First-principles data

With DFT-HSE06, we obtain for a neutral native potassium interstitial (Kᵢ) in CsKSiH₆ [F4̄3m] (supercell of 72 atoms) (remark: doubtful: the k-mesh, or the interpolation on it, may be too coarse) a theoretical largest gap near EF of 2.858 eV. Calculations on a (112̄0) slab of Ga₃Al₂P₂Sb₃ [R3m] (8.3 Å slab) with r2SCAN+SOC yield an electron affinity of 4.0 eV. Calculations on an ultrathin sheet of In₂PbF₄ [I4/mmm] (number of layers: 1) with vdW-DF3-opt1 yield an energy of cleavage of 0.4 J m⁻². Calculations on a (0 1 0) slab of Cu₂Zn₃ [Fdd2] (9.2 Å slab) with HSEsol yield a WF of 4.4 eV. Calculations on Ti₂CrCN₂ [Immm] with DFT-r2SCAN yield a volume per atom of 9 Å³ per atom. Calculations on Hf₃Ti₂W [Cmmm] with PET-MAD-S 1.6 (machine-learned potential) (remark: doubtful: the cell and its end members may not have kept one structure) yield a ΔE_mix vs. Cmmm Ti₅W and Cmmm Hf₅W of 37.75 meV/atom. Calculations on a neutral chromium-on-cobalt antisite (CrCo) (site 4 of 4) in Hf₃CrCo₈ [R3m] (supercell of 36 atoms) with r2SCAN+rVV10 yield a density of states within about 0.4 eV of the Fermi energy of 0.877 states/eV per atom, a spin polarization around the Fermi energy of -33.51 %, a net magnetic moment of the simulation cell (spin only) of 40.98 Bohr magnetons and a highest spin moment of any atom of 3.354 Bohr magnetons. With BEEF-vdW, we obtain for W₂Cr₂CN₃ [P6̄m2] a density of states within about 0.4 eV of the Fermi energy of 0.591 states/eV per atom.